Computed values

Formula	Symmetry	System	Theory	Closest separation of the Sb atom pair [angstrom]
Ga8SbAs7	P-4m2	far pair	DFT-PBE	5.827